Computed values

Task: estimate the hybrid DFT (HSE06) result for the Ca2SiO4 (010) surface (C2/c) (d_slab = 11.0 Å).
Answer: calculated Eg^dir 5.157 eV

Task: estimate the DFT (PBEsol) result for ordered LaSe0.8S0.2 (I4/mmm).
Answer: density of states within about 0.2 eV of the Fermi energy 0.580 states/eV per atom, shear modulus (VRH average) 36.76 GPa, VRH Young's modulus 95.53 GPa, elastic stiffness constant C11 126.6 GPa, elastic stiffness constant C12 91.04 GPa and elastic stiffness constant C13 19.68 GPa